| crystal | symmetry | theory | calculated energy band gap [eV] |
|---|---|---|---|
| MgTi2C | P63/mmc | r²SCAN-L | 0.0 |